First-principles data

crystal, symmetry, functional, energy of mixing from Li5SbO5 and Na5SbO5 in the C2/m structure [meV/atom]
LiNa₄SbO₅, No. 8, DFT-r2SCAN, 36.42